Computed values

Formula  Case  Theory  Remark  Gradient of formation energy against tensile biaxial strain, (001) plane, charge +1, p-type limit (EF at VBM) [meV/%]  ∂E_form/∂ε for [100] uniaxial loading with free lateral relaxation, tensile strain positive, charge +1, Fermi energy at the VBM [meV/%]
m-hafnium dioxide  (N(O) + In(Hf)) complex, ground-state structure at each charge state q  r2SCAN meta-GGA  the supercell may bias an open shell's anisotropy; not checked against measurements  -95  -39